DFT results

We ran HSE on Zr3GeO8 (I-42m, No. 121) (pressurized to 1.5 GPa) and found that its me* is 1.21 m₀.
We ran GGA-PBEsol on Rb5AgO2Te (P4/mmm, No. 123) and found that its me* is 0.48 m₀.
We ran r²SCAN on CTe2 (Pbcn) (remark: doubtful) and found that its me* is 0.73 m₀.
When gallium(II) bromide (Cm, No. 8) is calculated with HSE, the me* is 0.70 m₀.
We ran AK13 on akimotoite (magnesium metasilicate) and found that its me* is 0.47 m₀.
We ran r²SCAN on HfSnPt2S8 (C2/c, No. 15) (remark: doubtful) and found that its me* is 0.47 m₀.
We ran HSE on BaAg2SiTe3Se (Cmm2, No. 35) and found that its me* is 0.23 m₀.
We ran LDA on carbon dioxide (Pbcn, No. 60) (pressurized to 1.5 GPa) (remark: doubtful: the pseudopotential, basis or grid may have caused an error) and found that its me* is 2.39 m₀.
When C18H18Cl2N2O2 (P-1, No. 2) ((010) in-plane biaxial strain of -3%, no out-of-plane cell relaxation) is calculated with HSE06+D3(BJ), the me* is 2.50 m₀.
Measurements on unstrained ZnSe (F-43m) find an electron mass of 0.14 m_e (298 K). When zinc(II) selenide (R3m, No. 160) ((0001)-plane biaxial strain: +0.5%) is calculated with r²SCAN, the me* is 0.13 m₀.
When C12H8N2O4 (P-1, No. 2) is calculated with PBEsol+D3(BJ), the me* is 0.99 m₀.
When C2H8CdI2N4O2 (P2_1/c, No. 14) is calculated with r²SCAN+D3(BJ), the me* is 0.73 m₀.
We ran r²SCAN on Cd4ZnS5 (R3m) (+0.8% biaxial strain in the (0001) plane) and found that its me* is 0.16 m₀.
We ran HSE on Sr3WO6 (C2/m) (+2% biaxial strain in the (010) plane) and found that its me* is 0.92 m₀.
We ran r²SCAN on CaIn2BaCl6 (R3) and found that its me* is 0.91 m₀.
Measurements on unstrained ZnS (phase not stated) find an electron mass of 0.28 m_e (300 K). When zinc(II) sulfide (P6_3mc, No. 186) (+2.25% uniaxial strain parallel to [1-100]) is calculated with r²SCAN, the me* is 0.19 m₀.